{"compound": "Rb₂Ca₂SbBi", "space_group": "#99", "system": "+3% strain along [100], no Poisson relaxation", "method": "r²SCAN", "E_strain [meV per atom]": 4.437, "uniaxial stress (+ tensile, − compressive) [GPa]": 1.109}
{"compound": "chalcopyrite MgSiN2", "space_group": "I-42d", "system": "+3% uniaxial strain along [110]", "method": "PET-OMat-S (machine-learned potential)", "E_strain [meV per atom]": 5.831, "uniaxial stress (+ tensile, − compressive) [GPa]": 5.636}
{"compound": "SnAgSb", "space_group": "#216", "system": "uniaxial [001] strain of +0.75%", "method": "r2SCAN+rVV10", "E_strain [meV per atom]": 0.266, "uniaxial stress (+ tensile, − compressive) [GPa]": 0.435}
{"compound": "IrSnTe", "space_group": "P21/c", "system": "-1.5% biaxial strain in the (001) plane", "method": "PET-OMat-S (machine-learned potential)", "E_strain [meV per atom]": 7.629, "half-trace of the in-plane stress tensor (compression negative) [GPa]": -3.707}
{"compound": "CsFrAt₂", "space_group": "#123", "system": "ε_biax = -1.6% in the (001) plane", "method": "PET-MAD-S 1.6 (machine-learned potential)", "E_strain [meV per atom]": 1.591, "half-trace of the in-plane stress tensor (compression negative) [GPa]": -0.275}
{"compound": "zinc blende AlP", "space_group": "#216", "system": "uniaxial [111] strain of +2.4%", "method": "r²SCAN", "E_strain [meV per atom]": 5.857, "uniaxial stress (+ tensile, − compressive) [GPa]": 3.809}
{"compound": "ZnGeN₂", "space_group": "#166", "system": "ε_biax = +2% in the (101̄0) plane", "method": "r²SCAN", "E_strain [meV per atom]": 9.443, "half-trace of the in-plane stress tensor (compression negative) [GPa]": 7.974}
{"compound": "double perovskite HoBa₂SbO₆", "system": "ε_biax = -4.5% in the (001) plane", "method": "PET-OMat-S (machine-learned potential)", "remark": "not the ground state", "E_strain [meV per atom]": 65.77, "half-trace of the in-plane stress tensor (compression negative) [GPa]": -16.87}
{"compound": "hexagonal BaBr₂", "system": "uniaxial [11̄00] strain of -3%", "method": "PBEsol", "E_strain [meV per atom]": 3.015, "uniaxial stress (+ tensile, − compressive) [GPa]": -0.983}
{"compound": "Mg₂Si", "space_group": "#225", "system": "-3.6% strain along [001], no Poisson relaxation", "method": "PET-MAD-S 1.6 (machine-learned potential)", "E_strain [meV per atom]": 11.66, "uniaxial stress (+ tensile, − compressive) [GPa]": -5.037}
{"compound": "NbTaAs₄", "space_group": "#8", "system": "+3% strain along [001], no Poisson relaxation", "method": "r²SCAN", "E_strain [meV per atom]": 13.28, "uniaxial stress (+ tensile, − compressive) [GPa]": 7.557}
{"compound": "VZn₂AcN₄", "space_group": "#121", "system": "uniaxial [001] strain of -1%", "method": "r2SCAN+rVV10+SOC", "E_strain [meV per atom]": 0.370, "uniaxial stress (+ tensile, − compressive) [GPa]": -0.923}
{"compound": "Ga₂InAlN₂As₂", "space_group": "#6", "system": "ε_biax = +1.5% in the (001) plane", "method": "r²SCAN", "E_strain [meV per atom]": 5.088, "half-trace of the in-plane stress tensor (compression negative) [GPa]": 3.105}
{"compound": "Li2CdGeSe2Te2", "space_group": "Fmm2", "system": "+1% biaxial strain in the (010) plane", "method": "PBEsol", "E_strain [meV per atom]": 0.951, "half-trace of the in-plane stress tensor (compression negative) [GPa]": 0.562}
{"compound": "AlGa₃P₂Sb₂", "space_group": "#35", "system": "uniaxial [001] strain of +3%", "method": "r²SCAN", "E_strain [meV per atom]": 5.682, "uniaxial stress (+ tensile, − compressive) [GPa]": 2.546}
{"compound": "AlAgSe₂", "space_group": "#156", "system": "uniaxial [11̄00] strain of +0.75%", "method": "PBEsol+D3(BJ)", "E_strain [meV per atom]": 0.293, "uniaxial stress (+ tensile, − compressive) [GPa]": 0.650}
{"compound": "half-Heusler RuZrTe", "system": "+2.4% strain along [111], no Poisson relaxation", "method": "revTPSS", "E_strain [meV per atom]": 8.234, "uniaxial stress (+ tensile, − compressive) [GPa]": 5.288}
{"compound": "Ge₂Si", "space_group": "#156", "system": "ε_biax = -0.75% in the (0001) plane", "method": "r²SCAN", "E_strain [meV per atom]": 1.710, "half-trace of the in-plane stress tensor (compression negative) [GPa]": -1.539}
{"compound": "Hg4ZnS5", "space_group": "I-4m2", "system": "+1% uniaxial strain along [100]", "method": "r²SCAN", "E_strain [meV per atom]": 0.377, "uniaxial stress (+ tensile, − compressive) [GPa]": 0.492}
{"compound": "Mg₅SSe₄", "space_group": "#139", "system": "(001)-plane biaxial strain: +1.5%, cell clamped out of plane", "method": "PET-OMat-S (machine-learned potential)", "E_strain [meV per atom]": 4.221, "half-trace of the in-plane stress tensor (compression negative) [GPa]": 2.128}
{"compound": "Zn₂SrF₆", "space_group": "#12", "system": "(001)-plane biaxial strain: +2.4%, cell clamped out of plane", "method": "SevenNet-l3i5+D3(BJ) (machine-learned potential)", "E_strain [meV per atom]": 7.280, "half-trace of the in-plane stress tensor (compression negative) [GPa]": 3.100}
{"compound": "galena (PbS)", "system": "shear strain of +1.5% between the [110] and [001] directions", "method": "LDA", "E_strain [meV per atom]": 0.197, "shear stress σs [GPa]": 0.223}
{"compound": "alpha-Li₂O", "system": "ε_biax = -1.5% in the (110) plane", "method": "LDA", "E_strain [meV per atom]": 2.422, "half-trace of the in-plane stress tensor (compression negative) [GPa]": -3.495}
{"compound": "RuAl2", "space_group": "Fddd", "system": "+1.5% uniaxial strain along [010], other dimensions held", "method": "LAK", "E_strain [meV per atom]": 3.103, "uniaxial stress (+ tensile, − compressive) [GPa]": 4.704}
{"compound": "CsSbCl₆", "space_group": "#148", "system": "(0001)-plane biaxial strain: +2.4%, cell clamped out of plane", "method": "mBEEF", "E_strain [meV per atom]": 1.786, "half-trace of the in-plane stress tensor (compression negative) [GPa]": 0.528}
{"compound": "Sn₂PtFeNb₂", "space_group": "#122", "system": "(100)-plane biaxial strain: +3%, cell clamped out of plane", "method": "PET-OMat-S (machine-learned potential)", "E_strain [meV per atom]": 36.51, "half-trace of the in-plane stress tensor (compression negative) [GPa]": 9.409}
{"compound": "Ga₃PAs₂", "space_group": "#156", "system": "uniaxial [0001] strain of +1%", "method": "r²SCAN", "E_strain [meV per atom]": 0.892, "uniaxial stress (+ tensile, − compressive) [GPa]": 1.525}
{"compound": "enargite-type Cu₃PS₄", "system": "(010)-plane biaxial strain: -1.5%, cell clamped out of plane", "method": "r²SCAN", "E_strain [meV per atom]": 5.196, "half-trace of the in-plane stress tensor (compression negative) [GPa]": -3.351}
{"compound": "β-Sn", "space_group": "I41/amd", "system": "+1.6% biaxial strain in the (100) plane", "method": "GFN1-xTB (tight binding)", "remark": "doubtful", "E_strain [meV per atom]": -127.8, "half-trace of the in-plane stress tensor (compression negative) [GPa]": -6.139}
{"compound": "Tl3TeBr", "space_group": "C2/m", "system": "+3% biaxial strain in the (100) plane, other dimensions held", "method": "WC", "E_strain [meV per atom]": 8.529, "half-trace of the in-plane stress tensor (compression negative) [GPa]": 1.184}
{"compound": "SnPbSSe", "space_group": "#166", "system": "ε_biax = -2% in the (0001) plane", "method": "r2SCAN+rVV10", "E_strain [meV per atom]": 5.463, "half-trace of the in-plane stress tensor (compression negative) [GPa]": -1.670}
{"compound": "chalcopyrite AlAgTe₂", "system": "ε_biax = +1.6% in the (110) plane", "method": "r2SCAN+D3(BJ)", "E_strain [meV per atom]": 3.757, "half-trace of the in-plane stress tensor (compression negative) [GPa]": 1.245}